[r²SCAN with HSE06 band edges] zinc-blende GeSi (No. 216), Sr substitutional on Ge (remark: a further charge may be stable; a charge may not be stable): lowest stable charge = -2 e
[HSE] HfZrO₄ (No. 4), Mg substitutional on Hf, atomically ordered alloy: lowest stable charge = -2 e
[HSE] ScAl₇N₈ (No. 8), O interstitial defect, atomically ordered alloy (remark: a lower state may be missing; this method missed its lab check): lowest stable charge = -2 e
[r²SCAN with HSE06 band edges] α-AlF3 (R-3c), Mo on Al's site: lowest stable charge = -1 e
[HSE] zinc-blende BP (No. 216), Cr interstitial defect (remark: a lower state may be missing; this method missed its lab check): lowest stable charge = 0.00 e
[HSE] MgO (Fm-3m), interstitial Ag (remark: a lower state may be missing; this method missed its lab check): lowest stable charge = -1 e
[HSE] 2H-WS₂, Fe substitutional on W (remark: a charge may not be stable; this method missed its lab check): lowest stable charge = -4 e
[DD-RSH-CAM] 2H-MoS2 (P63/mmc), Na on Mo's site (remark: a lower state may be missing): lowest stable charge = -2 e
[r²SCAN with HSE06 band edges] orthorhombic Ta₃N₅, Cu substitutional on Ta, Wyckoff position 8f, coordinated by 6 N at 2.09 Å on average (remark: a charge may not be stable; this method missed its lab check): lowest stable charge = -4 e
[HSE] zinc-blende GaSb (No. 216), H substitutional on Sb (remark: a further charge may be stable): lowest stable charge = -2 e
[HSE] tetragonal BaTiO3 (P4mm), Co on Ba's site (remark: the perfect host is probably unstable at 0 K; this method missed its lab check): lowest stable charge = 0.00 e
[r²SCAN with HSE06 band edges] sellaite (MgF₂), As interstitial defect (remark: a lower state may be missing): lowest stable charge = -3 e
[r²SCAN with HSE06 band edges] α-Al2O3 (R-3c), Cu on Al's site (remark: this method missed its lab check): lowest stable charge = -2 e
[r²SCAN+rVV10 with HSE06 band edges] zinc-blende InP (F-43m), Re on In's site: lowest stable charge = 0.00 e
[HSE] Si₂ON₂ (No. 36), P substitutional on O (remark: not checked against measurements): lowest stable charge = -1 e
[r²SCAN with HSE06 band edges] rhombohedral YOF, S substitutional on O (remark: a further charge may be stable; a charge may not be stable; the carriers may be the host's own): lowest stable charge = -4 e
[HSE] ferroelectric LiTaO₃ (No. 161), F interstitial defect (remark: a lower state may be missing; a further charge may be stable; this method missed its lab check): lowest stable charge = -1 e
[r²SCAN with HSE06 band edges] InAl₇N₈ (No. 8), Ru substitutional on In, atomically ordered alloy (remark: a charge may not be stable): lowest stable charge = -2 e
[DD-RSH-CAM] rhombohedral Sb2Te3 (R-3m), Ta on Sb's site (remark: a further charge may be stable; this method missed its lab check): lowest stable charge = 0.00 e
[DD-RSH-CAM] alpha-quartz SiO₂, Al interstitial defect (remark: a lower state may be missing; a charge may not be stable; a further charge may be stable; this method missed its lab check): lowest stable charge = -3 e
[DD-RSH-CAM] cubic Y₂O₃ (No. 206), Au interstitial defect (remark: a lower state may be missing; the carriers may be the host's own; a further charge may be stable; the guest may have taken a host atom's site; this method missed its lab check): lowest stable charge = -1 e
[HSE] ceria (CeO2) (Fm-3m), interstitial F (remark: a lower state may be missing; this method missed its lab check): lowest stable charge = -1 e
[HSE] GeSi₃ (No. 115), Sr substitutional on Ge, atomically ordered alloy (remark: a charge may not be stable; this method missed its lab check): lowest stable charge = -2 e
[r²SCAN with HSE06 band edges] wurtzite GaN (No. 186), Mn interstitial defect (remark: a lower state may be missing): lowest stable charge = 0.00 e